Task: estimate the r²SCAN result for B at the [1-10] Σ11 (332) symmetric tilt grain boundary in bcc W (one solute atom per 0.94 nm²) (remark: this method missed its lab check).
Answer: segregation energy from an interstitial site in bulk W (negative if bound) (most stable site) -2.97 eV

Q: What does r²SCAN give for C segregated to the coincidence interface between W(001) and TiN(001) (most stable interstitial site, one solute atom per 0.80 nm², matched at 8:9 surface cells, rotated by 45°, TiN strained by -0.2% and -0.2%) (remark: not checked against measurements; an idealized interface, with no sites tried inside the TiN)?
A: The segregation energy from an interstitial site in bulk W (negative if bound) is -2.70 eV.